{"compound": "NaCu2ScF8", "space_group": "P4/mcc", "method": "r2SCAN+U", "magnetic moment [μB per atom]": 0.00}
{"compound": "CdTe", "space_group": "Pa-3", "method": "r2SCAN+rVV10", "ρ [g/cc]": 6.34, "energy relative to competing phases [meV per atom]": 58, "atomisation energy per atom [eV/atom]": 2.36, "observed": "CdTe (cubic, F-43m): density = 5.86 g/cm³; CdTe (β, F-43m): cohesive energy = 2.08 eV per atom (298 K)"}
{"compound": "Cs10Nb2Pb5Sn4S8", "space_group": "Cm", "method": "r2SCAN+rVV10", "ρ [g/cc]": 4.42, "atomisation energy per atom [eV/atom]": 3.49}
{"compound": "W3O5", "space_group": "Pnma", "method": "HSE06 hybrid DFT", "magnetic moment [μB per atom]": 0.00}
{"compound": "GaMoTe2", "space_group": "Pnnm", "method": "r2SCAN+rVV10", "ρ [g/cc]": 6.69, "energy relative to competing phases [meV per atom]": 31, "atomisation energy per atom [eV/atom]": 3.82}
{"compound": "Li6O2(O2)", "space_group": "P3m1", "method": "r2SCAN meta-GGA", "magnetic moment [μB per atom]": 0.00}
{"compound": "Gd2Ni2O5", "space_group": "Pnnm", "method": "r2SCAN+U", "volume per atom [Å³/atom]": 12.1}
{"compound": "Au2(O2)F6", "space_group": "P-1", "method": "r2SCAN+rVV10", "volume per atom [Å³/atom]": 13.9}
{"compound": "(110)-oriented chalcopyrite MgSiSb2 surface", "method": "r2SCAN meta-GGA", "surface energy σ [J m-2]": 0.56}
{"compound": "BiSc2Se5", "space_group": "C2/m", "method": "PET-MAD, harmonic, on a structure that the potential relaxed and DFT didn't", "wavenumber of the lowest-lying q = 0 optical phonon computed with an ML potential (negative for an unstable mode) [cm^-1]": 31, "ω_max(Γ) (MLIP, no LO-TO splitting) [cm^-1]": 277, "lowest vibrational wavenumber among modes that double the unit cell (machine-learned force field, negative when imaginary) [cm^-1]": 12, "wavenumber of the largest imaginary mode from a machine-learned force field (written as negative, 0 if absent) [cm^-1]": 0, "phonon ω_max (MLIP) [cm^-1]": 283, "average phonon frequency from a machine-learning interatomic potential [cm^-1]": 138}
{"compound": "BiCrBPTe6", "space_group": "P1", "method": "r2SCAN+rVV10", "remark": "the magnetic order is undecided", "largest local moment [μ_B]": 3.14, "volume magnetization μ0M [T]": 0.12, "energy advantage of parallel spin alignment over the best alternative arrangement [meV per magnetic atom]": 0.0}
{"compound": "Ag2SbXeF11", "space_group": "C2/c", "method": "r2SCAN+rVV10", "incompressibility [GPa]": 25}
{"compound": "TiSn2", "space_group": "I4/mcm", "method": "r2SCAN meta-GGA", "ΔHf [eV/atom]": -0.18}
{"compound": "Sc3Si4Bi3", "space_group": "Pmmn", "method": "r2SCAN+rVV10", "calculated bandgap energy [eV]": 0.00}
{"compound": "Ca4MgCdNiS7", "space_group": "R3m", "method": "r2SCAN meta-GGA", "volume per atom [Å³/atom]": 20.5}
{"compound": "MoSe4", "space_group": "P21", "method": "r2SCAN+rVV10", "volume per atom [Å³/atom]": 25.1}
{"compound": "Mg3MnScN4", "space_group": "P2/c", "method": "HSE06 hybrid DFT", "ΔHf [eV/atom]": -0.90}
{"compound": "Ti6AsSe8", "space_group": "R-3", "system": "double counting: fixed, bands: r2scan, kelvin: 600", "method": "r2SCAN+DMFT at 600 K with a fixed double counting, paramagnetic", "Eg (DMFT, paramagnetic) [eV]": 0.0, "ratio of the DMFT effective mass to the band mass": 1.32, "linear specific-heat coefficient γ (DMFT, per f.u.) [mJ/(mol K²)]": 29.3, "maximum persistent local magnetic moment along one axis in the paramagnetic state (DMFT) [μ_B]": 0.20, "maximum DMFT instantaneous local moment √⟨m_z²⟩ [μ_B]": 1.51}
{"compound": "BaMgSn2Se6", "space_group": "C2/c", "method": "r2SCAN meta-GGA", "volume per atom [Å³/atom]": 30.0}
{"compound": "La2In3N5", "space_group": "Cmc21", "method": "r2SCAN meta-GGA", "volume per atom [Å³/atom]": 17.0}
{"compound": "Cu2Zn3NiV4O16", "space_group": "C2/m", "method": "LDA+U, by the generalised Bloch theorem", "GBT spin-spiral energy gain ΔE vs. the lowest collinear state [meV per magnetic atom]": 1.7, "real-space period of the spiral magnetic order using the generalised Bloch theorem [angstrom]": 15}
{"compound": "NbMoMn3P5", "space_group": "P3m1", "method": "r2SCAN+rVV10", "volume per atom [Å³/atom]": 14.1}
{"compound": "(10-12)-oriented Sc2Be2C2S surface", "space_group": "P63/mmc", "method": "r2SCAN meta-GGA", "surface energy σ [J m-2]": 1.53}
{"compound": "Sr2ZnI6", "space_group": "P-31m", "method": "r2SCAN meta-GGA", "ρ [g/cc]": 4.18, "energy relative to competing phases [meV per atom]": 81, "atomisation energy per atom [eV/atom]": 2.86}